{"compound": "CaFe2F6", "space_group": "Fddd", "method": "r²SCAN+U", "remark": "the magnetic order is undecided", "magnetization M [Bohr magnetons per atom]": 0.00}
{"compound": "Zr4Tc4Si7", "space_group": "I4/mmm", "method": "r2SCAN meta-GGA", "formation enthalpy [eV atom⁻¹]": -0.75}